Computed values

[BLYP] NaBaScWO₆ (F4̄3m, #216): volume = 14 Å³ per atom
[r2SCAN meta-GGA] indium gallium aluminum nitride In₂GaAl₂N₅ (I4̄m2, #119): static permittivity = 10